Calculated properties

4H-SiC, doped with 10^19.5 cm⁻³ Al, grown at 1550 °C with anion share 1
functional: VASP (PBEsol)
log10 p (cm^-3): 18.75
acceptor ionization energy: 0.160 eV
dopant supersaturation: -0.400 eV